Formula	Symmetry	System	Theory	Result
Ru₂PtGa₃ (110)	P4/mmm	8.6 Å film	r²SCAN	mean nearest-neighbor separation 2.553 Å; z_max − z_min of the slab's atomic positions 6.679 Å; shortest interatomic distance 2.485 Å
ScAuSn	-	(10-10) slab, about 8 Å thick (on the ordered crystal's own axes), with Pd for the outermost Au	PBEsol	mean nearest-neighbor separation 2.704 Å; vertical distance between the top and bottom atoms 6.669 Å; minimum distance d_min from a substitution site to any atom in the rest of the slab 2.596 Å
Ru₅Rh (10-10)	R32	4.0 Å film	r²SCAN	mean nearest-neighbor separation 2.458 Å; z_max − z_min of the slab's atomic positions 2.666 Å; shortest interatomic distance 2.403 Å
Ti₂MoSb (110)	P4/mmm	7.2 Å film	r²SCAN	mean nearest-neighbor separation 2.701 Å; z_max − z_min of the slab's atomic positions 5.688 Å; shortest interatomic distance 2.625 Å
VSnSSe₃	Pm	two-dimensional crystal, 2 layers	r2SCAN+D3(BJ)	mean nearest-neighbor separation 2.498 Å; vertical distance between the top and bottom atoms 9.026 Å; average interlayer distance d 5.975 Å
Cs₂RbScF₆	-	(110) slab, about 13 Å thick (on the ordered crystal's own axes), with Br for the outermost F	PBEsol	mean nearest-neighbor separation 2.337 Å; vertical distance between the top and bottom atoms 13.64 Å; minimum distance d_min from a substitution site to any atom in the rest of the slab 2.583 Å
Fe₄Ni	-	(10-11) slab, about 8 Å thick ({733} on the underlying cubic axes), with Mn for the outermost Fe	PBEsol	mean nearest-neighbor separation 2.382 Å; vertical distance between the top and bottom atoms 8.434 Å; minimum distance d_min from a substitution site to any atom in the rest of the slab 2.446 Å
MnBSi (010)	P2₁/m	4.3 Å film	PBEsol	mean nearest-neighbor separation 1.931 Å; z_max − z_min of the slab's atomic positions 3.167 Å; shortest interatomic distance 1.718 Å
Ti₂MoCu (110)	Fm-3m	6.5 Å film	r²SCAN	mean nearest-neighbor separation 2.603 Å; z_max − z_min of the slab's atomic positions 4.292 Å; shortest interatomic distance 2.593 Å
Fe₄CoPt₂Ni (110)	P4mm	5.7 Å film	r²SCAN	mean nearest-neighbor separation 2.484 Å; z_max − z_min of the slab's atomic positions 4.249 Å; shortest interatomic distance 2.334 Å
Cu2CdGeSeTe3	Cm	(010) surface, 12.8 Å film	HSE06	mean nearest-neighbor separation 2.494 Å; z_max − z_min of the slab's atomic positions 13.23 Å; shortest interatomic distance 2.289 Å
CsBr3	Pnma	(010) surface, 9.8 Å film	r²SCAN	mean nearest-neighbor separation 2.815 Å; z_max − z_min of the slab's atomic positions 6.699 Å; shortest interatomic distance 2.502 Å
VSiTe	P4/nmm	two-dimensional crystal, 2 layers	r2SCAN+D3(BJ)	mean nearest-neighbor separation 2.569 Å; vertical distance between the top and bottom atoms 15.97 Å; average interlayer distance d 9.604 Å
Pd4Cu3In2	C2/m	(010) surface, 8.1 Å film	r²SCAN	mean nearest-neighbor separation 2.626 Å; z_max − z_min of the slab's atomic positions 6.357 Å; shortest interatomic distance 2.501 Å
TaWAu (100)	P4/nmm	6.6 Å film	r²SCAN	mean nearest-neighbor separation 2.679 Å; z_max − z_min of the slab's atomic positions 5.205 Å; shortest interatomic distance 2.588 Å
SrRuPF (101)	P4/nmm	14.5 Å film	r²SCAN	mean nearest-neighbor separation 2.370 Å; z_max − z_min of the slab's atomic positions 13.57 Å; shortest interatomic distance 2.252 Å
LaO₂ (010)	C2/m	4.1 Å film	HSE06	mean nearest-neighbor separation 1.956 Å; z_max − z_min of the slab's atomic positions 1.993 Å; shortest interatomic distance 1.460 Å
RuPt₅Pd₄ (110)	P4/mmm	5.8 Å film	r²SCAN	mean nearest-neighbor separation 2.692 Å; z_max − z_min of the slab's atomic positions 4.009 Å; shortest interatomic distance 2.632 Å
K₂NaZnF₆ (110)	Fm-3m	5.9 Å film	r²SCAN	mean nearest-neighbor separation 2.102 Å; z_max − z_min of the slab's atomic positions 5.101 Å; shortest interatomic distance 1.885 Å
Hf3Zr2N4	C2/m	(110) surface, 6.0 Å film	r²SCAN	mean nearest-neighbor separation 2.084 Å; z_max − z_min of the slab's atomic positions 5.302 Å; shortest interatomic distance 1.989 Å
Nb₃MoAl₂C₂ (11-20)	P3m1	7.7 Å film	r²SCAN	mean nearest-neighbor separation 2.254 Å; z_max − z_min of the slab's atomic positions 6.288 Å; shortest interatomic distance 2.002 Å
Mg6S5Se	C2/m	(010) surface, 5.5 Å film	HSE06	mean nearest-neighbor separation 2.555 Å; z_max − z_min of the slab's atomic positions 3.716 Å; shortest interatomic distance 2.490 Å
TaCo (10-10)	P6₃/mmc	4.3 Å film	r²SCAN	mean nearest-neighbor separation 2.495 Å; z_max − z_min of the slab's atomic positions 3.224 Å; shortest interatomic distance 2.290 Å
LaAgSb₂ (100)	P4/nmm	8.8 Å film	r²SCAN	mean nearest-neighbor separation 2.905 Å; z_max − z_min of the slab's atomic positions 7.306 Å; shortest interatomic distance 2.697 Å